With CCSD(T)//ωB97X-D3(BJ), we obtain for dissociative electron attachment to gas-phase SiH3I yielding H⁻ and SiH2I (remark: not checked against measurements) a thermodynamic energy threshold E_thr at 0 K of 3.09 eV.

Calculations on the gas-phase dissociative ionization e⁻ + Mo(iPrCp)H → MoH + iPrCp⁺ (rearranged) + 2 e⁻ with B2GP-PLYP-D3(BJ)//ωB97X-D3(BJ) (remark: not checked against measurements; a ground state's spin is unsure) yield a thermodynamic energy threshold E_thr at 0 K of 10.38 eV.

With r2SCAN-D4//ωB97X-D3(BJ), we obtain for the gas-phase ion-pair formation e⁻ + Ni(MeCp)F → NiF⁻ + MeCp⁺ + e⁻ (remark: not checked against measurements; a ground state's spin is unsure) a thermodynamic energy threshold E_thr at 0 K of 10.04 eV.

With B2GP-PLYP-D3(BJ)//ωB97X-D3(BJ), we obtain for electron-impact cracking of MnO(OH)2 gas to Mn(OH)2⁺ + O + 2e⁻ (remark: not checked against measurements; spin-contaminated) a thermodynamic energy threshold E_thr at 0 K of 11.62 eV.

Calculations on the gas-phase dissociative ionization e⁻ + GaBr → Ga⁺ + Br + 2 e⁻ with r2SCAN-D4//ωB97X-D3(BJ) (remark: not checked against measurements) yield a thermodynamic energy threshold E_thr at 0 K of 10.41 eV.

Calculations on the dissociative (e,2e) reaction of gas-phase HfCl3(OCH2CF3) leading to neutral HfCl3 and structurally rearranged OCH2CF3⁺ with B2GP-PLYP-D3(BJ)//ωB97X-D3(BJ) (remark: not checked against measurements) yield a thermodynamic energy threshold E_thr at 0 K of 13.29 eV.

Calculations on the gas-phase dissociative electron attachment e⁻ + HfCp2Me2 → HfCp2Me⁻ + CH3 with r2SCAN-D4//ωB97X-D3(BJ) (remark: not checked against measurements) yield a thermodynamic energy threshold E_thr at 0 K of 2.52 eV.

Calculations on the gas-phase dissociative ionization e⁻ + NbMe2 → NbMe + CH3⁺ + 2 e⁻ with B2GP-PLYP-D3(BJ)//ωB97X-D3(BJ) (remark: not checked against measurements) yield a thermodynamic energy threshold E_thr at 0 K of 12.59 eV.

Calculations on the gas-phase dissociative ionization e⁻ + CoCl2(NCMe) → CoCl(NCMe) + Cl⁺ + 2 e⁻ (NCMe: acetonitrile) with B2GP-PLYP-D3(BJ)//ωB97X-D3(BJ) (remark: not checked against measurements) yield a thermodynamic energy threshold E_thr at 0 K of 16.06 eV.

With PBE0-D3(BJ)//ωB97X-D3(BJ), we obtain for H⁺ fragment ion production via e⁻ + SbH2 → SbH + H⁺ + 2e⁻ in the gas phase (remark: not checked against measurements) a thermodynamic energy threshold E_thr at 0 K of 16.20 eV.

Calculations on the reaction SiI2(g) + e⁻ → SiI⁺(g) + I⁻(g) + e⁻ with r2SCAN-D4//ωB97X-D3(BJ) (remark: not checked against measurements) yield a thermodynamic energy threshold E_thr at 0 K of 7.20 eV.

Calculations on the gas-phase dissociative ionization e⁻ + HO2 → O2⁺ + H + 2 e⁻ (parent molecule: hydroperoxyl radical) with PBE0-D3(BJ)//ωB97X-D3(BJ) (remark: not checked against measurements) yield a thermodynamic energy threshold E_thr at 0 K of 14.31 eV.

With r2SCAN-D4//ωB97X-D3(BJ), we obtain for the gas-phase ion-pair formation e⁻ + V(NEtMe)3 → V(NEtMe)2⁻ + NEtMe⁺ (rearranged) + e⁻ (remark: not checked against measurements) a thermodynamic energy threshold E_thr at 0 K of 8.08 eV.

Calculations on Ta(NH2)⁻ formation by electron attachment to gas-phase TaCl(NH2) with loss of a neutral chlorine atom with B2GP-PLYP-D3(BJ)//ωB97X-D3(BJ) (remark: not checked against measurements; a ground state's spin is unsure) yield a thermodynamic energy threshold E_thr at 0 K of 4.89 eV.

Calculations on the gas-phase dissociative electron attachment e⁻ + MoCp(NH2) → Mo(NH2)⁻ + Cp with r2SCAN-D4//ωB97X-D3(BJ) (remark: not checked against measurements) yield a thermodynamic energy threshold E_thr at 0 K of 3.18 eV.

With r2SCAN-D4//ωB97X-D3(BJ), we obtain for the gas-phase dissociative ionization e⁻ + B(vinyl) → B⁺ + C2H3 + 2 e⁻ (remark: not checked against measurements) a thermodynamic energy threshold E_thr at 0 K of 12.79 eV.

With ωB97M-V//ωB97X-D3(BJ), we obtain for the gas-phase dissociative ionization e⁻ + Zn(OH)(Me-amd) → Zn(Me-amd)⁺ + OH + 2 e⁻ (Me-amd: N,N'-dimethylacetamidinato) (remark: not checked against measurements) a thermodynamic energy threshold E_thr at 0 K of 10.79 eV.

With r2SCAN-D4//ωB97X-D3(BJ), we obtain for the gas-phase EI fragmentation pathway ZrCl4(CO) + e⁻ → [ZrCl4]⁺ + CO + 2e⁻ (remark: not checked against measurements) a thermodynamic energy threshold E_thr at 0 K of 11.35 eV.

With CCSD(T)//ωB97X-D3(BJ), we obtain for the gas-phase dissociative ionization e⁻ + B(CF3) → B⁺ + CF3 + 2 e⁻ (remark: not checked against measurements) a thermodynamic energy threshold E_thr at 0 K of 11.61 eV.

Calculations on the gas-phase ion-pair formation e⁻ + Hf(NMe2)2(OH)2 → Hf(NMe2)(OH)2⁺ + NMe2⁻ + e⁻ with PBE0-D3(BJ)//ωB97X-D3(BJ) (remark: not checked against measurements) yield a thermodynamic energy threshold E_thr at 0 K of 9.37 eV.

Calculations on the gas-phase dissociative ionization e⁻ + C2F5Br → CF2BrCF2⁺ + F + 2 e⁻ (parent molecule: bromopentafluoroethane) with PBE0-D3(BJ)//ωB97X-D3(BJ) yield a thermodynamic energy threshold E_thr at 0 K of 13.84 eV.

With r2SCAN-D4//ωB97X-D3(BJ), we obtain for the gas-phase dissociative ionization e⁻ + Fe(OAc)2 → Fe(OAc) + OAc⁺ (rearranged) + 2 e⁻ (remark: not checked against measurements; a ground state's spin is unsure) a thermodynamic energy threshold E_thr at 0 K of 12.52 eV.

Calculations on the gas-phase ion-pair formation e⁻ + PCl2(NEt2) → PCl(NEt2)⁺ + Cl⁻ + e⁻ with B2GP-PLYP-D3(BJ)//ωB97X-D3(BJ) (remark: not checked against measurements) yield a thermodynamic energy threshold E_thr at 0 K of 6.29 eV.

With PBE0-D3(BJ)//ωB97X-D3(BJ), we obtain for electron-impact cracking of MgFCl gas to MgF⁺ + Cl + 2e⁻ (remark: not checked against measurements) a thermodynamic energy threshold E_thr at 0 K of 12.57 eV.

With r2SCAN-D4//ωB97X-D3(BJ), we obtain for the gas-phase dissociative ionization e⁻ + ZnMe2(NCMe) → ZnMe2⁺ + MeCN + 2 e⁻ (NCMe: acetonitrile) (remark: not checked against measurements) a thermodynamic energy threshold E_thr at 0 K of 8.91 eV.

Calculations on the gas-phase ion-pair formation e⁻ + Et2S2 → CH3CH2SSCH2⁺ (rearranged) + CH3⁻ + e⁻ (parent molecule: diethyl disulfide) with CCSD(T)//ωB97X-D3(BJ) (remark: not checked against measurements) yield a thermodynamic energy threshold E_thr at 0 K of 10.19 eV.

Calculations on the gas-phase dissociative ionization e⁻ + EtPO3H2 → CH2P(O)(OH)2⁺ (rearranged) + CH3 + 2 e⁻ (parent molecule: ethylphosphonic acid) with B2GP-PLYP-D3(BJ)//ωB97X-D3(BJ) (remark: not checked against measurements) yield a thermodynamic energy threshold E_thr at 0 K of 12.01 eV.

With r2SCAN-D4//ωB97X-D3(BJ), we obtain for the gas-phase dissociative electron attachment e⁻ + PdH(acac) → Pd(acac)⁻ + H (acac: acetylacetonato) (remark: not checked against measurements) a thermodynamic energy threshold E_thr at 0 K of 1.78 eV.

With B2GP-PLYP-D3(BJ)//ωB97X-D3(BJ), we obtain for the gas-phase dissociative electron attachment e⁻ + SiH2(SiMe3) → SiH(SiMe3)⁻ + H (remark: not checked against measurements) a thermodynamic energy threshold E_thr at 0 K of 1.70 eV.

With ωB97M-V//ωB97X-D3(BJ), we obtain for the gas-phase dissociative ionization e⁻ + HfCpBr3 → HfCpBr2 + Br⁺ + 2 e⁻ (remark: not checked against measurements) a thermodynamic energy threshold E_thr at 0 K of 15.98 eV.

With ωB97M-V//ωB97X-D3(BJ), we obtain for the gas-phase dissociative ionization e⁻ + CHFBrI → CHFI + Br⁺ + 2 e⁻ a thermodynamic energy threshold E_thr at 0 K of 14.41 eV.

With B2GP-PLYP-D3(BJ)//ωB97X-D3(BJ), we obtain for the gas-phase DEA channel TaF5(py) + e⁻ → TaF5⁻ + py (py: pyridine) (remark: not checked against measurements) a thermodynamic energy threshold E_thr at 0 K of 0.45 eV.